Computed values

formula & system & functional & atoms-in-molecules (AIM) charge on Ge in the ground state [e] & Q_Bader of Ge (final state, incl. core-hole charge) [e] \\
\hline
pristine p(2×2)-reconstructed Ge(100) with buckled dimers & surface Ge atom (bonded to 3 Ge, and to Cl of the adsorbate; 0.6 Å below the adsorbate-free surface's top heavy atom) beside intact adsorbed ZrCl4, adsorption density 0.78 nm⁻² & r2SCAN on r2SCAN+rVV10 geometries & 0.22 & -0.01 \\